Formula; Space group; System; Method; Remark; Surface energy [J/m2]; lab value
ZrPd3; I4/mmm; (100) surface, 5.9 Å film; DFT (r2SCAN); -; 2.04; -
(101) MgTi2Ir2 surface; P4/mbm, no. 127; 10.9 Å thin film; DFT (PBEsol); -; 2.16; -
PbTe2; Pnnm; (001) surface, 7.1 Å film; HISS+SOC; doubtful: it includes the strain energy of another functional's geometry; 0.26; -
(001) LaNiAu2 surface; Cmcm, no. 63; 11.2 Å thin film; r²SCAN+rVV10; -; 1.50; -
(010) In2AlBSb4 surface; Cm, no. 8; 10.7 Å thin film; DFT (r2SCAN); -; 0.35; -
YbRu2Si2; I4/mmm; (100) surface, 8.3 Å film; hybrid DFT (HSE06); doubtful: it includes the strain energy of another functional's geometry; 2.16; -
(001) CeSb surface; Fm-3m, no. 225; 9.4 Å thin film; hybrid DFT (HSE06); doubtful: it includes the strain energy of another functional's geometry; 0.48; -
(010) Mg2CdSe3 surface; Cc, no. 9; 12.7 Å thin film; N12-SX; doubtful: it includes the strain energy of another functional's geometry; 0.39; -
(110) BaSrAgBi surface; F-43m, no. 216; 5.7 Å thin film; DFT (PBEsol); -; 0.50; -
(10-10) RbKNaSb surface; P-3m1, no. 164; 14.6 Å thin film; MACE-MPA-0 (machine-learned potential); -; 0.39; -
(111) Te surface; Pm-3m, no. 221; 9.1 Å thin film; DFT (r2SCAN); -; 0.38; -
(110) HgSe surface; Pmn21, no. 31; 7.8 Å thin film; PET-OMat-S (machine-learned potential); doubtful: the cells may differ in a second way, such as a distortion that only some of them made, so their differences needn't come from the stated change; -0.04; -
(100) Mg2Au2Ag3 surface; C2/m, no. 12; 8.8 Å thin film; PET-OMAD-S (machine-learned potential); -; 1.21; -
(0001) hexagonal close-packed Sn surface; -; 5.3 Å thin film; hybrid DFT (HSE06); doubtful: it includes the strain energy of another functional's geometry; 0.27; Sn (I41/amd): mean surface energy 0.69 J/m²
(001) LiUN2 surface; I41/amd, no. 141; 16.5 Å thin film; PET-OMat-S (machine-learned potential); -; 0.66; -
(110) Li4IrO5 surface; I4/m, no. 87; 9.4 Å thin film; DFT (r2SCAN); -; 0.59; -
(100) UPTe surface; I4/mmm, no. 139; 4.0 Å thin film; DFT (r2SCAN); doubtful: it includes the strain energy of another functional's geometry; 0.61; -
(110) Al2AsBi surface; I-42d, no. 122; 10.6 Å thin film; rev-vdW-DF2; doubtful: it includes the strain energy of another functional's geometry; 0.67; -
(100) MgC2 surface; P42/mnm, no. 136; 7.8 Å thin film; PET-OMAD-S (machine-learned potential); -; 1.17; -
(100) Mg2ZnN2 surface; I4/mmm, no. 139; 6.3 Å thin film; DFT (r2SCAN); -; 1.67; -
(100) InAl8 surface; I4/mmm, no. 139; 13.2 Å thin film; MS1; doubtful: it includes the strain energy of another functional's geometry; 0.96; -
Sc4Zr5; I4/mmm; (110) surface, 13.5 Å film; hybrid DFT (HSE06); doubtful: it includes the strain energy of another functional's geometry; 1.12; -
(10-10) CaSb surface; P63/mmc, no. 194; 16.4 Å thin film; PBEsol+D3(BJ); doubtful: it includes the strain energy of another functional's geometry; 0.81; -
CsCl-type CaPd; Pm-3m; (110) surface, 9.8 Å film; DFT (r2SCAN); -; 0.79; -